compound, space group, system, theory, remark, result
Pd4CoNiIn6, I4/mmm, -, DFT (PBEsol), without LO-TO splitting, maximum zone-center phonon frequency (no LO-TO splitting) 189 cm⁻¹
Hf3MgN4, Pm-3m, -, HISS+SOC, -, mean atomic volume 11 Å³ per atom
CdBeO2, I-42d, -, PET-OMat-S (machine-learned potential), -, Hill shear modulus 57.31 GPa; VRH Young's modulus 150.9 GPa; stiffness matrix element C11 227.2 GPa; stiffness matrix element C12 111.4 GPa; stiffness matrix element C13 116.1 GPa; stiffness matrix element C33 137.8 GPa
PtCd2O4, Cmmm, -, DFT (LDA), doubtful: it includes the strain energy of another functional's geometry, formation energy from the elements -1.1 eV/atom
Ag9Li, Pmmm, -, DFT (r2SCAN), "doubtful: the k-mesh, or the interpolation on it, may be too coarse", D(E) averaged from about 0.2 eV below to about 0.2 eV above E_F 0.263 states/eV per atom
MoFeIrGe, F-43m, -, OFR2, not the ground state, D(E) averaged from about 0.2 eV below to about 0.2 eV above E_F 0.816 states/eV per atom; average Fermi velocity 2.658 10⁵ m/s; spin polarisation of the electronic states near the Fermi level 35.50 %; maximum site-projected spin moment 2.510 μ_B
Hg3AuCa, I4mm, -, PET-OMat-S (machine-learned potential), -, formation energy from the elements -0.3 eV/atom
Cr4Mo2V3, P-3m1, +4.5% shear strain between [1-100] and [11-20], r2SCAN+rVV10, -, D(E) averaged from about 0.2 eV below to about 0.2 eV above E_F 0.551 states/eV per atom